DFT results

DFT-r2SCAN predicts that Ru2RhPt (space group Pmma) has a field gradient Vzz (Pt) of 3.27 ×10²¹ V/m² and a field gradient's asymmetry (Pt) of 0.27.